## BaCN2 (barium carbodiimide) [P3121]
r²SCAN results
field gradient Vzz (Ba): 4.04 ×10²¹ V/m²
field gradient's asymmetry (Ba): 0.35
quadrupole coupling size (Ba): 23.1 MHz
highest NQR line (Ba): 11.8 MHz
field gradient Vzz (C): -4.13 ×10²¹ V/m²
field gradient's asymmetry (C): 0.03

## Ti3InN [C2/m]
r²SCAN results
field gradient Vzz (In): 9.29 ×10²¹ V/m²
field gradient's asymmetry (In): 0.83
quadrupole coupling size (In): 173 MHz
highest NQR line (In): 27.3 MHz
field gradient Vzz (N): 0.31 ×10²¹ V/m²
field gradient's asymmetry (N): 0.64

## Y2InGe2 [Cmmm]
r²SCAN results
field gradient Vzz (Ge): -11.7 ×10²¹ V/m²
field gradient's asymmetry (Ge): 0.70
quadrupole coupling size (Ge): 55.4 MHz
highest NQR line (Ge): 8.86 MHz

## CaMg6MnO8 [P4/mmm]
r²SCAN+U results
field gradient Vzz (Ca): 3.74 ×10²¹ V/m²
field gradient's asymmetry (Ca): 0.00
quadrupole coupling size (Ca): 3.69 MHz
highest NQR line (Ca): 0.792 MHz
field gradient Vzz (Mn): 1.68 ×10²¹ V/m²
field gradient's asymmetry (Mn): 0.00

## ScMg2In4 [Cmmm]
r²SCAN results
field gradient Vzz (Sc): 1.07 ×10²¹ V/m²
field gradient's asymmetry (Sc): 0.78
quadrupole coupling size (Sc): 5.71 MHz
highest NQR line (Sc): 1.14 MHz
field gradient Vzz (Mg): 0.38 ×10²¹ V/m²
field gradient's asymmetry (Mg): 0.19

## LaScSn6 [P4/mmm]
r²SCAN results
field gradient Vzz (La): 2.90 ×10²¹ V/m²
field gradient's asymmetry (La): 0.00
quadrupole coupling size (La): 14.4 MHz
highest NQR line (La): 3.09 MHz
field gradient Vzz (Sc): -0.66 ×10²¹ V/m²
field gradient's asymmetry (Sc): 0.00

## SrGdCuTe2Se [Cmcm]
r²SCAN+rVV10 results
field gradient Vzz (Te): 13.2 ×10²¹ V/m²
field gradient's asymmetry (Te): 0.27
field gradient Vzz (Se): 10.7 ×10²¹ V/m²
field gradient's asymmetry (Se): 0.76

## Ag2SiTe2Se [Cmc21]
r²SCAN+rVV10 results
field gradient Vzz (Se): -29.4 ×10²¹ V/m²
field gradient's asymmetry (Se): 0.67

## Li3TcO4 [Pmmn]
r²SCAN results
field gradient Vzz (Tc): -12.3 ×10²¹ V/m²
field gradient's asymmetry (Tc): 0.12
quadrupole coupling size (Tc): 38.5 MHz
highest NQR line (Tc): 6.41 MHz

## Sc3Fe2Si4 [C2/m]
r²SCAN results
field gradient Vzz (Fe): 3.80 ×10²¹ V/m²
field gradient's asymmetry (Fe): 0.33

## CuAg4Zn5 [P4/mmm]
r²SCAN results
field gradient Vzz (Cu): 0.91 ×10²¹ V/m²
field gradient's asymmetry (Cu): 0.00
quadrupole coupling size (Cu): 4.84 MHz
highest NQR line (Cu): 2.42 MHz

## LaSbO [C2/m]
r²SCAN results
field gradient Vzz (La): 2.34 ×10²¹ V/m²
field gradient's asymmetry (La): 0.03
quadrupole coupling size (La): 11.7 MHz
highest NQR line (La): 2.50 MHz
field gradient Vzz (Sb): -36.2 ×10²¹ V/m²
field gradient's asymmetry (Sb): 0.03